| Formula | Symmetry | Case | Theory | Remark | Result |
|---|---|---|---|---|---|
| Heusler Co₂FeGa | - | - | r²SCAN | - | mean density of states in a window of roughly ±0.2 eV centred on E_F 0.398 states/eV per atom; mean magnitude of the group velocity on the Fermi surface 4.919 10⁵ m/s; spin polarisation in the vicinity of the Fermi level -7.70 %; Hill-averaged shear modulus G_H 105.0 GPa; Young's modulus E in the Hill approximation 268.4 GPa; C11 281.9 GPa |
| RaIrNiSe₆ | P312 | at the lattice parameters of RaIrPtSe₆ | SCAN | - | mean density of states in a window of roughly ±0.2 eV centred on E_F 0.519 states/eV per atom |
| Fe2CoAlC | P4/mmm | at 1.5 GPa | rev-vdW-DF2+SOC | - | mean density of states in a window of roughly ±0.2 eV centred on E_F 0.968 states/eV per atom; largest on-site spin moment 0.656 Bohr magnetons; maximum absolute local orbital moment 0.009 Bohr magnetons |
| Ta2W7 | P-3m1 | on the lattice of V2W7 | r²SCAN | - | mean density of states in a window of roughly ±0.2 eV centred on E_F 0.313 states/eV per atom |
| MoRuIrO₆ | P3m1 | (0001) biaxial strain, ε_∥ = -3.6%, ε_⊥ = 0 | MS1 | - | mean density of states in a window of roughly ±0.2 eV centred on E_F 0.338 states/eV per atom; spin polarisation in the vicinity of the Fermi level -15.28 %; largest on-site spin moment 1.670 Bohr magnetons |
| Sc3GaO | Pm-3m | - | BEEF-vdW | - | mean density of states in a window of roughly ±0.2 eV centred on E_F 0.623 states/eV per atom |
| AlRhCu₂Ni₂ | Imm2 | - | PBEsol | doubtful: the average over energy may be far from the value at the Fermi level itself, and can even change the other way | mean density of states in a window of roughly ±0.2 eV centred on E_F 0.868 states/eV per atom |
| ScIrSi₃ | I4mm | - | PBEsol | - | mean density of states in a window of roughly ±0.2 eV centred on E_F 0.327 states/eV per atom |